First-principles data

According to r2SCAN meta-GGA, TiNiGa (P-62m) (remark: the magnetic order is undecided) has a magnetic moment of 0.12 μB/atom.